[DFT (r2SCAN)] Sr3TiV2O9 (No. 164) (remark: the magnetic order is undecided): net magnetization = 0.00 Bohr magnetons per atom
[DFT (r2SCAN)] Se (No. 13): net magnetization = 0.00 Bohr magnetons per atom
[rev-vdW-DF2] Pt2GaSe2 (No. 194): net magnetization = 0.00 Bohr magnetons per atom
[DFT (r2SCAN)] Mo3N4 (No. 176): net magnetization = 0.00 Bohr magnetons per atom
[DFT (r2SCAN)] Fe3Cu3Zn2 (P4/mmm): net magnetization = 1.05 Bohr magnetons per atom
[DFT (r2SCAN)] FeNi5 (Cmmm): net magnetization = 1.11 Bohr magnetons per atom
[DFT (r2SCAN)] Zr3B4N (No. 166): net magnetization = 0.00 Bohr magnetons per atom
[DFT (r2SCAN)] K2Hg2Sb2Te5Se (No. 31): net magnetization = 0.00 Bohr magnetons per atom